Calculations on Al2PSb (P3m1) (-1.5% uniaxial strain along [11-20]) with revPBE0 yield a theoretical smallest valence-to-conduction band gap at the same k-point of 1.597 eV.